[r2SCAN] wurtzite gallium nitride, defect pair of the Ga vacancy and S at the N position, charge -1, C1 but nearly Cs symmetry, local vibrational mode: the 3rd highest of 4, in a phonon gap: angle between the c axis and the displacement of the defect S atom = 53 deg
[r2SCAN] wurtzite zinc oxide (P6_3mc, hexagonal), defect pair of Al at the Zn position and Ag at the Zn position, charge 0, C1 symmetry, local vibrational mode: the 6th highest of 8, in a phonon gap: angle between the c axis and the displacement of the defect Al atom = 78 deg
[r2SCAN] α-quartz germanium dioxide (P3_121, trigonal), defect pair of P at the Ge position and N at the O position, charge 0, C1 symmetry, local vibrational mode: the 3rd highest of 7, shared by the defect's P and N, in a phonon gap: angle between the c axis and the displacement of the defect N atom = 82 deg